Computed values

[r²SCAN] GaZnCuTi (Pmmm): plasma frequency = 3.45 eV, rms Fermi velocity = 3.33 ×10⁵ m/s, resistivity times mean free path = 16.4 ×10⁻¹⁶ Ω m², lowest plasma frequency = 3.25 eV, highest plasma frequency = 3.61 eV, resistivity times mean free path along best axis = 13.6 ×10⁻¹⁶ Ω m²
[r²SCAN] Zn2Ni2Mg (P4/mbm): unscreened plasma energy of free electrons = 5.19 eV, least unscreened plasma energy over polarisations = 4.43 eV, lowest plasmon = 14.28 eV, plasmonic quality −ε1/ε2 at 633 nm = 0.30, sunlight absorbed by an opaque piece = 39 %, daylight through a 10 nm film = 35 %
[r²SCAN] Ga4IrNiCo2 (R-3m) (remark: metallic, and in good metals electrons carry most of the heat): bulk over shear modulus = 2.56, longitudinal sound speed = 5.09 km/s, transverse sound speed = 2.58 km/s, mean sound speed = 2.89 km/s, Debye temperature = 370 K, minimum lattice thermal conductivity = 1.1 W/(m K)
[r²SCAN+rVV10] SnGe2Se2S (Cmc2_1): field gradient Vzz (Se) = -15.0 ×10²¹ V/m², field gradient's asymmetry (Se) = 0.28, field gradient Vzz (S) = -9.37 ×10²¹ V/m², field gradient's asymmetry (S) = 0.66, quadrupole coupling size (S) = 15.7 MHz, highest NQR line (S) = 8.42 MHz